Computed values

Within r2SCAN meta-GGA, Ge substituting for Ga (site 2 of 7) in InGa7As8 in Pm (1 in 14) is found to have a unit-cell parameter a of 7.041 angstrom, a b-axis length of 4.065 angstrom, a c-axis length of 13.45 angstrom, an average distance from the impurity site to the 4 nearest atoms of 2.518 angstrom and a ΔV/V (per-atom volumes) of 1.166 %.
The (110) surface of NbV5W4 in P4/mmm (6.5 Å film) was studied in DFT (PBEsol), where its surface energy γ equals 3.10 J/m^2.
Within DFT (PBEsol), Sc3CuZn2CdSi2 in Amm2 is found to have an E_form of -0.57 eV atom⁻¹.
Within r2SCAN meta-GGA, a freestanding sheet of ZrVSnSe6 in Cm (N = 2 layers) (remark: doubtful) is found to have a workfunction of 5.89 eV.